DFT-HSE06 gives Mo2Ir3Pt3 [Pm, #6] (remark: doubtful: it includes the strain energy of another functional's geometry) an energy of mixing from MoIr3 and MoPt3 in the P63/mmc structure of 87.55 meV/atom.